Calculated properties

When Fe4Si4YZr (space group P4/mmm) is calculated with r²SCAN, the resistivity–mean free path product along the worst axis is 20.0 ×10⁻¹⁶ Ω m² and the transport spin polarisation is 37 %.
When In2Nb2Rh3 (space group R-3m) is calculated with r²SCAN, the enthalpy of formation is -0.4 eV per atom.